P segregant at the Ta-terminated Cu(111)/WC-type TaN(0001) coincidence interface, solute coverage 1 atom per 0.66 nm², 4:3 coincidence cell, 30° rotation, TaN strained -0.6% and -0.6% | PBEsol (remark: the same calculation in r2SCAN missed its lab check; an idealized interface, with no sites tried inside the TaN; the conductor would break within itself first) | Rice-Wang change in the work of separation per solute atom (negative if embrittling) (solute on the Cu fracture surface): -0.15 eV
gas-phase dissociative electron attachment e⁻ + Co(EtCp) → Co + EtCp⁻ | r²SCAN-D4//ωB97X-D3(BJ) (remark: not checked against measurements) | thermochemical threshold energy at 0 K: 1.17 eV
BN in F-43m, sheared along [1-10] on (111), cell otherwise free to relax | PBEsol (remark: the same calculation in r2SCAN missed its lab check; the crystal gives way abruptly) | ideal shear strength (first peak of the true stress): 74.6 GPa
CoSi2, open step along [11-2] on the (111) surface, fluorite structure, unreconstructed, terrace ending in a whole Si-Co-Si layer, one layer high, from the vicinal (375) surface with terraces 9.4 Å wide, lowest-energy edge termination in PBEsol at midway chemical potentials, whose least coordinated atom is Si with 5 neighbours, with 1 more Si atom per period than the crystal and its terraces would have, mean over the Co atoms with 7 neighbours within 2.76 Å | PBEsol | outward displacement from the bulk site (normal to the vicinal surface): 0.04 Å | mean change in its bond lengths from the bulk: -0.4 % | centre of its occupied d states (relative to the Fermi level): -2.19 eV
low-density amorphous structure of InGaZnO4 at 5.53 grams per cubic centimetre, Ga atom (neighbours O at 1.81, 1.84, 1.89 and 1.91 Å; nearest metal Ga at 3.01 Å; 6.8 Å from the defect) at an O vacancy holding one H (charge 0; as H on metal; the missing O was bonded to 1 In and 2 Ga; nearest metals Ga at 1.6 Å, In at 2.1 Å, Ga at 2.4 Å, In at 3.5 Å and Zn at 3.5 Å) | r2SCAN (remark: not checked against measurements; a learned potential made the glass; this method's Ga and In couplings were 30 to 70% too small in two measured radicals; the isotropic part lacks core polarization; this form is never the stable one in HSE06) | isotropic ⁶⁹Ga hyperfine coupling: 37.5 MHz | principal ⁶⁹Ga hyperfine value (smallest in size): 34.2 MHz | principal ⁶⁹Ga hyperfine value (middle in size): 35.0 MHz | principal ⁶⁹Ga hyperfine value (largest in size): 43.1 MHz
zinc-blende InP in F-43m, Ta on In's site | r²SCAN+rVV10 | distance from the Ta atom to its nearest neighbour, P (charge +2): 2.41 Å | displacement of the Ta atom from the lattice site (charge +2): 0.05 Å | distance from the Ta atom to its nearest neighbour, P (charge +1): 2.44 Å | displacement of the Ta atom from the lattice site (charge +1): 0.05 Å | distance from the Ta atom to its nearest neighbour, P (charge 0): 2.45 Å | displacement of the Ta atom from the lattice site (charge 0): 0.03 Å
polar orthorhombic (Pca21) ZrO2 with Lu on 12.5% of the cation sites and compensating vacancies on 3.12% of the O sites, fully relaxed, one Zr28Lu4O62 SQS, uniform switching through the tetragonal P4_2/nmc structure | r2SCAN (remark: not checked against measurements) | switching barrier: 10.9 meV per formula unit | energy of the reversed state relative to the start, with the dopants left in place: 1.8 meV per formula unit | spontaneous polarization (half the charge switched along c): 36.2 μC/cm²
the gas-phase dissociative electron attachment e⁻ + SiF2Br2 → SiFBr2 + F⁻ | r²SCAN-D4//ωB97X-D3(BJ) (remark: not checked against measurements) | thermochemical threshold energy at 0 K: 3.16 eV
vitreous Al2O3, reaction Al-O + CH3OH → Al-OCH3 + H-O of one molecule with one Al-O bond, one typical site with d(Al–O) = 1.91 Å, CN(attacked Al) = 5 O, CN(leaving O) = 4 Al, ∠Al–O–Al = 91°, 92° and 156° to this bond | r²SCAN on r²SCAN+rVV10 geometries (remark: the same calculation in r2SCAN+rVV10 missed its lab check on reaction energies; a learned potential made the glass; other bonds change too; the search is unsure in glasses with a metal; the attacked bond doesn't fully break; includes a lasting rearrangement of the glass) | reaction energy (from the free gas and the empty glass, negative if favourable): 3.86 eV
anatase-phase TiO2 with 2 Ba substituted for Ti and 2 O atoms removed in a cell of 8 formula units, most stable of the configurations tested, unstressed P-1 structure, axes as in ideal anatase with a ≤ b, single-domain constant-strain values at 0 K | PBEsol (remark: the same calculation in r2SCAN+rVV10 missed its lab check; the anatase cell is probably only metastable) | lowest principal static permittivity: 12.5 | middle principal static permittivity: 17.8 | highest principal static permittivity: 19.4
4H-SiC in P63mc, Si on C's site next to a vacancy of C, 4H polytype, charge 0, C1 symmetry, local vibrational mode: the 2nd highest of 2, in a phonon gap | PBEsol at r²SCAN's lattice (remark: its lab check passed, but had no case like this) | harmonic wavenumber: 633 cm-1
Rh(211) surface with a cyclopentadienyl adlayer, cell cross-section 1.78 nm^2 | r²SCAN+rVV10//rev-vdW-DF2 (remark: not checked against measurements; a forced packing, past saturation; the slab's lower magnetic state isn't used) | mean formation energy per adsorbate (5.1 per nm², against CH4(g) and H2(g)): 5.60 eV
amorphous In-Ga-Zn oxide (In:Ga:Zn = 1:3:6), Ga atom (bonded to 4 O; 3.58 Å from the defect) at an O vacancy holding two H (charge +2; as one H on metal and a hydroxyl; the missing O was bonded to 1 Ga and 3 Zn; nearest metals Ga at 1.8 Å, Zn at 2.1 Å, Zn at 2.3 Å, Zn at 2.8 Å and Zn at 3.3 Å) | r2SCAN (remark: such values missed their lab check; a learned potential made the glass; the structure isn't a minimum in HSE06) | quadrupole coupling C_Q of ⁷¹Ga: -14.9 MHz | field-gradient asymmetry η: 0.52
InP (F-43m) with Si on 3.12% of the P sites (6.1×10²⁰ cm⁻³), periodic array of neutral dopants, at the undoped r2SCAN+rVV10 lattice, no spin-orbit coupling | HSE06 on r²SCAN geometries (remark: not checked against measurements) | Fermi level below the valence band edge (undoped host with as many holes in jellium): 0.185 eV
elementary step SiHN(CH3)2* + * → N(CH3)2* + SiH* on Si-terminated Mo5Si3(110) | harmonic transition-state theory on optB88-vdW//rev-vdW-DF2 (remark: the same calculation in rev-vdW-DF2 missed its lab check on barriers) | log10 of the forward rate constant in s⁻¹ (200 °C): 1.8 | log10 of the forward rate constant in s⁻¹ (300 °C): 3.6 | log10 of the forward rate constant in s⁻¹ (400 °C): 4.9 | log10 of the backward rate constant in s⁻¹ (300 °C, per site at unit coverages): 1.6
gas-phase reaction Nb(OiPr)5 + NH3 → Nb(NH2)(OiPr)4 + iPrOH | PBE0-D3(BJ) (remark: not checked against measurements; the saddle lies below the separated products; the barrier from the reactants' complex may be much higher) | activation enthalpy at 298 K (one step, from separated reactants): 10.1 kJ/mol | activation entropy at 298 K and 1 bar (one step, from separated reactants): -182 J/(mol K)